* Bi2ScFeO6 (R3): WC maximum atom-resolved spin moment 3.705 μB
* Cs2PtC2 (P-3m1, No. 164), (11-20) surface, 8.4 Å thick layer: SevenNet-l3i5 (machine-learned potential) surface energy σ 0.14 J/m2